* adsorbate-free Ru (0001) facet, surface Ru atom (bonded to 9 Ru, and to F of the adsorbate; level with the adsorbate-free surface's top heavy atom; one of 3 alike) beside intact adsorbed HfF4, coverage 0.99 per nm²: PBEsol ΔSCF on r2SCAN+rVV10 geometries (remark: its lab check passed, but had no case like this) Ru 3d5/2 binding energy (referenced to the Fermi level, calibrated to one measured line) 279.85 eV, Ru 3d5/2 core-level shift with respect to the substrate line -0.15 eV